Simulation summary

Task: estimate the rev-vdW-DF2 result for CH3CH2CH3 adsorbed on Si-terminated MnP-type RhSi(011) (axes b < a < c).
Answer: zero-point energy change on adsorption -0.01 eV, net Bader charge on the adsorbate -0.02 e, work function change on adsorption (one adsorbate per 1.58 nm²) -0.13 eV and highest harmonic wavenumber of the adsorbate 2996 cm-1